half-Heusler DyNiBi / r2SCAN with HSE06 band edges / Fermi-level limit for hole doping measured upward from the top of the valence band: -1.07 eV / n-type doping limit below the CBM: -0.70 eV
rhombohedral CdZnSe2 (space group R3m), antisite Cd on the Zn sublattice, under the most favorable growth conditions for the defect / r2SCAN+rVV10 with HSE06 band edges / formation energy ΔEf with the Fermi level at the center of the bandgap: -0.10 eV
monoclinic Mg2Ni3O8 (001) (space group C2/m), Mg-terminated, with 2 O beneath, from the bulk band edges / r2SCAN+U / VBM depth below vacuum: 6.6 eV
monoclinic Cu3GaAl2Se6 (space group C2), Tb on the Cu site, site at 0 0 0, multiplicity 2, Wyckoff letter a / r2SCAN with HSE06 band edges (remark: further charges may be stable) / zero-phonon line energy E_ZPL for capture of a hole by the defect with charge 0: 1.34 eV / reorganization energy for hole capture by the q = 0 defect: 0.51 eV / average phonon energy for hole capture in charge state 0: 19 meV / Huang–Rhys factor (lower bound) for hole capture in the 0 charge state: 26.7 / classical barrier ΔEb for non-radiative hole capture in the 0 charge state: 0.34 eV / photoluminescence peak energy for radiative recombination of a valence-band hole with the defect in charge state 0: 0.83 eV
HgCd2Te2Se (space group Cmc21), Hg on Cd's site, in the growth that favours it most / r2SCAN+rVV10 with HSE06 band edges / formation energy ΔEf with the Fermi level at the center of the bandgap: 0.08 eV
cubic La3YO6 (space group Ia-3) / r²SCAN / nearest-neighbour Y–O distance: 2.33 Å / nearest-neighbour La–O distance: 2.41 Å
antifluorite Rh2As (110), Rh2As-terminated, with Rh2As beneath / r²SCAN / work function φ: 4.7 eV
orthorhombic Fe5Ni3 (221) (space group Cmmm), FeNi-terminated, with Fe3Ni beneath / r²SCAN / change in distance of the outermost Fe atoms from the slab midplane on relaxation: -0.03 Å / change in distance of the outermost Ni atoms from the slab midplane on relaxation: -0.14 Å
molybdenite (MoS2) (space group P63/mmc), Ta-vacancy pair (Ta_Mo–Va_S) / HSE06 (remark: shallow levels aren't counted) / most positive stable charge state: -1 e / lowest stable net charge: -2 e
tetragonal CaCuAuSi2 (001) (space group I-4m2), terminated by a half layer of Ca, with Si beneath / r²SCAN / γ_avg: 1.52 J m⁻² / tensile surface stress averaged over both faces and all in-plane directions: 0.6 N/m
cubic FeIr3 (111) (space group Pm-3m), FeIr3-terminated, with FeIr3 beneath / r²SCAN / work function φ: 5.2 eV
marcasite-type RuP2, S on the P site, under the most favorable growth conditions for the defect / r2SCAN with HSE06 band edges (remark: further charges may be stable) / formation energy ΔEf with the Fermi level at the center of the bandgap: 0.20 eV